hydrogen-modified silicon (100) (starting surface: clean, p(2×2) asymmetric dimers, amount added: 5.1 atoms/nm²), recoil ejection of H from the surface, H recoil perpendicular to and away from the surface, outermost site, 1 H–Si surface bond, cell area 1.18 nm², 0 K by r2SCAN (remark: Bader's method divides the host's own bonds unreliably) → mean Bader charge of the Si bonded to it (before the kick) 0.69 e